DFT results

amorphous oxide of In and Zn in the atomic ratio 1:2, O atom (bonded to 2 In and 2 Zn; 2.81 Å from the defect) at an O vacancy holding one H (charge +1; as H on metal; the missing O was bonded to 2 In and 2 Zn; nearest metals Zn at 1.9 Å, In at 2.0 Å, Zn at 2.3 Å, In at 2.4 Å and Zn at 3.3 Å) / HSE06 on r²SCAN geometries (remark: such values missed their lab check; a learned potential made the glass; the sign means little, as η is near 1) / oxygen-17 quadrupolar coupling C_Q -2.38 MHz
amorphous In-Ga-Zn oxide (In:Ga:Zn = 1:3:2), O atom (bonded to 1 In and 2 Ga at 1.85 to 2.32 Å), defect-free, quenched sample 6 / r2SCAN meta-GGA (remark: such values missed their lab check; a learned potential made the glass) / oxygen-17 quadrupolar coupling C_Q 5.76 MHz / asymmetry η_Q of the quadrupole coupling tensor 0.38
reduced-density amorphous InGaZnO4 (ρ = 5.53 g cm⁻³), O atom (bonded to 2 In, 1 Ga and 1 Zn; 2.95 Å from the defect) at an O vacancy with one H 2.7 Å away (charge -1; as H on metal; the missing O was bonded to 1 Ga and 2 Zn; the metals nearest to the vacant site are Ga at 1.4 Å, Zn at 1.8 Å, Ga at 2.9 Å, Zn at 3.4 Å and Ga at 3.7 Å) / LAK on r²SCAN geometries (remark: such values missed their lab check; a learned potential made the glass; metals trap two of the electrons, and in HSE06 such forms are almost never as stable as charge +1; the sign means little, as η is near 1) / oxygen-17 quadrupolar coupling C_Q -3.37 MHz
amorphous oxide of In and Ga in the atomic ratio 1:5, O atom (bonded to 2 Ga; 3.11 Å from the defect) at interstitial H (charge -1; as a hydroxyl; nearest metals Ga at 2.6 Å, In at 2.7 Å, Ga at 2.8 Å, Ga at 3.1 Å and Ga at 3.2 Å) / r2SCAN meta-GGA (remark: such values missed their lab check; a learned potential made the glass; metals trap two of the electrons, and in HSE06 such forms are almost never as stable as charge +1; includes a lasting rearrangement of the glass) / oxygen-17 quadrupolar coupling C_Q -7.32 MHz / asymmetry η_Q of the quadrupole coupling tensor 0.27
amorphous oxide of In and Ga in the atomic ratio 2:1, O atom (bonded to 2 In and 1 Ga at 1.92 to 2.13 Å) (the higher in coupling of 2 such), undefected host, quenched structure no. 3 / HSE06 on r²SCAN geometries (remark: such values missed their lab check; a learned potential made the glass) / oxygen-17 quadrupolar coupling C_Q 4.99 MHz
amorphous oxide of Ga and Zn in the atomic ratio 1:5, O atom (bonded to 4 Zn; 3.30 Å from the defect) at interstitial H (charge -1; as H on metal; nearest metals Zn at 1.6 Å, Zn at 1.6 Å, Zn at 2.8 Å, Zn at 2.9 Å and Zn at 3.2 Å) / HSE06 on r²SCAN geometries (remark: such values missed their lab check; a learned potential made the glass; usually not the lowest form at this charge; includes a lasting rearrangement of the glass) / oxygen-17 quadrupolar coupling C_Q 2.46 MHz
amorphous 1:2:1 indium-gallium-zinc oxide, O atom (bonded to 2 Ga and 2 Zn; 3.69 Å from the defect) at an O vacancy with one H 3.3 Å away (charge -1; as H on metal; the missing O was bonded to 2 Ga and 1 Zn; the metals nearest to the vacant site are In at 1.5 Å, Ga at 1.8 Å, Zn at 2.1 Å, In at 3.2 Å and Ga at 3.3 Å) / LAK on r²SCAN geometries (remark: such values missed their lab check; a learned potential made the glass; metals trap two of the electrons, and in HSE06 such forms are almost never as stable as charge +1; the sign means little, as η is near 1) / oxygen-17 quadrupolar coupling C_Q 1.96 MHz
amorphous In-Ga-Zn oxide (In:Ga:Zn = 3:1:2), O atom (bonded to 3 In and 1 Ga; 3.29 Å from the defect) at an O vacancy holding two H (charge 0; as two H on metals; the missing O was bonded to 2 In, 1 Ga and 1 Zn; nearest metals In at 2.0 Å, In at 2.2 Å, Ga at 2.3 Å, Zn at 2.8 Å and Ga at 3.3 Å) / LAK on r²SCAN geometries (remark: such values missed their lab check; a learned potential made the glass; includes a lasting rearrangement of the glass; the sign means little, as η is near 1) / oxygen-17 quadrupolar coupling C_Q 3.46 MHz
amorphous oxide of In and Ga in the atomic ratio 1:2, O atom (bonded to 2 In and 2 Ga; 2.74 Å from the defect) at an O vacancy with one H 3.4 Å away (charge +1; as H on metal; the missing O was bonded to 1 In and 3 Ga; the metals nearest to the vacant site are Ga at 1.8 Å, Ga at 2.0 Å, Ga at 2.2 Å, In at 2.7 Å and Ga at 3.3 Å) / LAK on r²SCAN geometries (remark: such values missed their lab check; a learned potential made the glass) / oxygen-17 quadrupolar coupling C_Q -2.01 MHz
amorphous Ga2O3, O atom (bonded to 3 Ga; 2.94 Å from the defect) at an O vacancy (charge 0; the missing O was bonded to 3 Ga; nearest metals Ga at 1.6 Å, Ga at 1.7 Å, Ga at 1.8 Å, Ga at 3.2 Å and Ga at 3.4 Å) / LAK on r²SCAN geometries (remark: such values missed their lab check; a learned potential made the glass) / oxygen-17 quadrupolar coupling C_Q 4.77 MHz
amorphous oxide of Ga and Zn in the atomic ratio 1:1, O atom (bonded to 3 Ga; 2.73 Å from the defect) at interstitial H (charge -1; as H on metal; nearest metals Ga at 1.6 Å, Zn at 1.7 Å, Zn at 2.7 Å, Ga at 2.7 Å and Ga at 3.2 Å) / HSE06 on r²SCAN geometries (remark: such values missed their lab check; a learned potential made the glass; usually not the lowest form at this charge; includes a lasting rearrangement of the glass) / oxygen-17 quadrupolar coupling C_Q 5.49 MHz
amorphous Ga-Zn oxide (Ga:Zn = 5:1), O atom (bonded to 3 Ga; 2.71 Å from the defect) at an O vacancy (charge +2; the missing O was bonded to 3 Ga; nearest metals Ga at 1.9 Å, Ga at 2.2 Å, Ga at 2.3 Å, Ga at 3.0 Å and Ga at 3.5 Å) / LAK on r²SCAN geometries (remark: such values missed their lab check; a learned potential made the glass) / oxygen-17 quadrupolar coupling C_Q 4.03 MHz
amorphous oxide of In and Ga in the atomic ratio 3:1, O atom (bonded to 4 In; 1.87 Å from the defect) at interstitial H (charge +1; as a hydroxyl; nearest metals In at 2.6 Å, Ga at 2.6 Å, Ga at 2.7 Å, In at 2.9 Å and In at 2.9 Å) / r2SCAN meta-GGA (remark: such values missed their lab check; a learned potential made the glass; the sign means little, as η is near 1) / oxygen-17 quadrupolar coupling C_Q 4.72 MHz / asymmetry η_Q of the quadrupole coupling tensor 0.97
amorphous In-Ga-Zn oxide (In:Ga:Zn = 4:1:1), O atom (bonded to 3 In; to 4 In without the defect; 3.24 Å from the defect) at an O vacancy with one H 3.5 Å away (charge -1; as H on metal; the missing O was bonded to 2 In and 1 Ga; the metals nearest to the vacant site are In at 1.7 Å, In at 1.8 Å, In at 2.1 Å, In at 3.0 Å and In at 3.6 Å) / r2SCAN meta-GGA (remark: such values missed their lab check; a learned potential made the glass; it may ionize in a larger cell; metals trap two of the electrons, and in HSE06 such forms are almost never as stable as charge +1) / oxygen-17 quadrupolar coupling C_Q 4.45 MHz / asymmetry η_Q of the quadrupole coupling tensor 0.21
amorphous In-Zn oxide (In:Zn = 1:3), O atom (bonded to 3 In and 1 Zn; to 2 In and 2 Zn without the defect; 3.17 Å from the defect) at an O vacancy (charge +2; the missing O was bonded to 3 In and 1 Zn; nearest metals In at 2.0 Å, Zn at 2.3 Å, In at 2.4 Å, In at 2.7 Å and In at 3.5 Å) / r2SCAN meta-GGA (remark: such values missed their lab check; a learned potential made the glass; includes a lasting rearrangement of the glass; the sign means little, as η is near 1) / oxygen-17 quadrupolar coupling C_Q -3.09 MHz / asymmetry η_Q of the quadrupole coupling tensor 0.96
amorphous 2:3:1 indium-gallium-zinc oxide, O atom (bonded to 3 In and 1 Ga at 1.99 to 2.18 Å), undefected host, quenched structure no. 5 / r2SCAN meta-GGA (remark: such values missed their lab check; a learned potential made the glass) / oxygen-17 quadrupolar coupling C_Q 0.89 MHz / asymmetry η_Q of the quadrupole coupling tensor 0.15
amorphous In-Ga-Zn oxide (In:Ga:Zn = 2:1:1), O atom (bonded to 1 In, 2 Ga and 1 Zn; 2.76 Å from the defect) at an O vacancy holding one H (charge -1; as H on metal; the missing O was bonded to 2 In and 1 Ga; nearest metals In at 2.0 Å, In at 2.1 Å, Ga at 2.1 Å, Zn at 2.7 Å and Zn at 3.2 Å) / r2SCAN meta-GGA (remark: such values missed their lab check; a learned potential made the glass; it may ionize in a larger cell; metals trap two of the electrons, and in HSE06 such forms are almost never as stable as charge +1) / oxygen-17 quadrupolar coupling C_Q -2.68 MHz / asymmetry η_Q of the quadrupole coupling tensor 0.84
amorphous oxide of Ga and Zn in the atomic ratio 1:2, O atom (bonded to 1 Ga and 3 Zn; 3.94 Å from the defect) at an O vacancy (charge 0; the missing O was bonded to 1 Ga and 3 Zn; nearest metals Zn at 1.7 Å, Zn at 1.8 Å, Zn at 1.9 Å, Ga at 3.0 Å and Zn at 3.2 Å) / LAK on r²SCAN geometries (remark: such values missed their lab check; a learned potential made the glass; includes a lasting rearrangement of the glass) / oxygen-17 quadrupolar coupling C_Q -2.58 MHz
amorphous In-Ga-Zn oxide (In:Ga:Zn = 1:1:2), O atom (bonded to 1 In and 2 Zn; 3.62 Å from the defect) at an O vacancy with one H 3.1 Å away (charge -1; as H on metal; the missing O was bonded to 1 In, 1 Ga and 2 Zn; the metals nearest to the vacant site are In at 1.7 Å, In at 2.1 Å, Zn at 2.2 Å, Ga at 2.7 Å and Zn at 3.2 Å) / HSE06 on r²SCAN geometries (remark: such values missed their lab check; a learned potential made the glass; metals trap two of the electrons, and in HSE06 such forms are almost never as stable as charge +1; includes a lasting rearrangement of the glass) / oxygen-17 quadrupolar coupling C_Q 5.12 MHz
amorphous 1:4:1 indium-gallium-zinc oxide, O atom (bonded to 2 Ga and 1 Zn at 1.83 to 1.98 Å), undefected host, quenched structure no. 8 / HSE06 on r²SCAN geometries (remark: such values missed their lab check; a learned potential made the glass) / oxygen-17 quadrupolar coupling C_Q 5.44 MHz
amorphous oxide of In and Zn in the atomic ratio 5:1, O atom (bonded to 3 In; 3.32 Å from the defect) at interstitial H (charge -1; as H on metal; nearest metals In at 1.9 Å, In at 2.0 Å, Zn at 2.7 Å, In at 3.2 Å and In at 3.4 Å) / r2SCAN meta-GGA (remark: such values missed their lab check; a learned potential made the glass; usually not the lowest form at this charge) / oxygen-17 quadrupolar coupling C_Q 5.84 MHz / asymmetry η_Q of the quadrupole coupling tensor 0.39
amorphous 1:3:6 indium-gallium-zinc oxide, O atom (bonded to 1 In, 1 Ga and 2 Zn; 3.35 Å from the defect) at an O vacancy with one H 2.4 Å away (charge -1; as H on metal; the missing O was bonded to 2 In, 1 Ga and 1 Zn; the metals nearest to the vacant site are In at 1.7 Å, Ga at 1.9 Å, Zn at 2.3 Å, In at 2.6 Å and Zn at 3.4 Å) / LAK on r²SCAN geometries (remark: such values missed their lab check; a learned potential made the glass; it may ionize in a larger cell; metals trap two of the electrons, and in HSE06 such forms are almost never as stable as charge +1; the sign means little, as η is near 1) / oxygen-17 quadrupolar coupling C_Q -1.77 MHz
amorphous oxide of Ga and Zn in the atomic ratio 2:1, O atom (bonded to 2 Ga and 1 Zn; 3.39 Å from the defect) at an O vacancy holding two H (charge +2; as one H on metal and a hydroxyl; the missing O was bonded to 2 Ga and 1 Zn; nearest metals Ga at 1.8 Å, Ga at 1.9 Å, Zn at 3.2 Å, Ga at 3.4 Å and Ga at 3.5 Å) / r2SCAN meta-GGA (remark: such values missed their lab check; a learned potential made the glass) / oxygen-17 quadrupolar coupling C_Q 5.55 MHz / asymmetry η_Q of the quadrupole coupling tensor 0.83
amorphous In-Ga oxide (In:Ga = 1:1), O atom (bonded to 1 In and 2 Ga; 3.04 Å from the defect) at interstitial H (charge -1; as a hydroxyl; nearest metals Ga at 2.4 Å, In at 2.5 Å, In at 2.6 Å, Ga at 3.1 Å and In at 3.2 Å) / LAK on r²SCAN geometries (remark: such values missed their lab check; a learned potential made the glass; metals trap two of the electrons, and in HSE06 such forms are almost never as stable as charge +1; includes a lasting rearrangement of the glass) / oxygen-17 quadrupolar coupling C_Q 4.20 MHz
amorphous 3:2:1 indium-gallium-zinc oxide, O atom (bonded to 2 In and 2 Ga; 2.76 Å from the defect) at an O vacancy holding one H (charge +1; as H on metal; the missing O was bonded to 2 In, 1 Ga and 1 Zn; nearest metals Ga at 1.9 Å, Zn at 2.1 Å, In at 2.3 Å, In at 2.7 Å and In at 3.2 Å) / r2SCAN meta-GGA (remark: such values missed their lab check; a learned potential made the glass) / oxygen-17 quadrupolar coupling C_Q -2.31 MHz / asymmetry η_Q of the quadrupole coupling tensor 0.68
amorphous oxide of In and Zn in the atomic ratio 1:1, O atom (bonded to 2 In and 2 Zn; 3.40 Å from the defect) at an O vacancy (charge 0; the missing O was bonded to 1 In and 3 Zn; nearest metals In at 1.5 Å, Zn at 1.9 Å, Zn at 2.2 Å, Zn at 2.9 Å and Zn at 3.3 Å) / HSE06 on r²SCAN geometries (remark: such values missed their lab check; a learned potential made the glass) / oxygen-17 quadrupolar coupling C_Q 2.34 MHz
amorphous 2:1:2 indium-gallium-zinc oxide, O atom (bonded to 2 In and 1 Zn; 1.71 Å from the defect) at interstitial H (charge -1; as a hydroxyl; nearest metals Zn at 2.5 Å, In at 2.7 Å, In at 2.8 Å, In at 3.0 Å and Zn at 3.1 Å) / HSE06 on r²SCAN geometries (remark: such values missed their lab check; a learned potential made the glass; metals trap two of the electrons, and in HSE06 such forms are almost never as stable as charge +1; includes a lasting rearrangement of the glass) / oxygen-17 quadrupolar coupling C_Q 4.49 MHz
amorphous 3:1:1 indium-gallium-zinc oxide, O atom (bonded to 3 In and 1 Zn; 3.00 Å from the defect) at an O vacancy (charge +2; the missing O was bonded to 3 In and 1 Zn; nearest metals In at 2.2 Å, In at 2.4 Å, Zn at 2.7 Å, In at 2.7 Å and Zn at 2.9 Å) / LAK on r²SCAN geometries (remark: such values missed their lab check; a learned potential made the glass) / oxygen-17 quadrupolar coupling C_Q 2.79 MHz
amorphous 10:1:1 indium-gallium-zinc oxide, O atom (bonded to 3 In and 1 Zn; 2.66 Å from the defect) at interstitial H (charge -1; as a hydroxyl; nearest metals In at 2.4 Å, In at 2.7 Å, In at 2.8 Å, Ga at 2.9 Å and In at 3.4 Å) / r2SCAN meta-GGA (remark: such values missed their lab check; a learned potential made the glass; the structure isn't a minimum in HSE06; it may ionize in a larger cell; metals trap two of the electrons, and in HSE06 such forms are almost never as stable as charge +1; includes a lasting rearrangement of the glass) / oxygen-17 quadrupolar coupling C_Q -2.25 MHz / asymmetry η_Q of the quadrupole coupling tensor 0.42
amorphous In-Zn oxide (In:Zn = 2:1), O atom (bonded to 3 In; 3.39 Å from the defect) at an O vacancy (charge +2; the missing O was bonded to 4 In and 1 Zn; nearest metals In at 2.3 Å, In at 2.3 Å, Zn at 2.4 Å, In at 2.4 Å and In at 2.5 Å) / r2SCAN meta-GGA (remark: such values missed their lab check; a learned potential made the glass) / oxygen-17 quadrupolar coupling C_Q 3.76 MHz / asymmetry η_Q of the quadrupole coupling tensor 0.57
amorphous In2O3, O atom (of a hydroxyl; neighbours In at 2.11 Å (which has 5 O), In at 2.25 Å (4 O), In at 2.46 Å (5 O); H at 1.027 Å; 1.03 Å from the defect) at interstitial H (charge -1; as a hydroxyl; nearest metals In at 2.5 Å, In at 2.7 Å, In at 2.8 Å, In at 2.9 Å and In at 2.9 Å) / LAK on r²SCAN geometries (remark: such values missed their lab check; a learned potential made the glass; it may ionize in a larger cell; metals trap two of the electrons, and in HSE06 such forms are almost never as stable as charge +1; includes a lasting rearrangement of the glass; the sign means little, as η is near 1) / oxygen-17 quadrupolar coupling C_Q -3.30 MHz / asymmetry η_Q of the quadrupole coupling tensor 0.82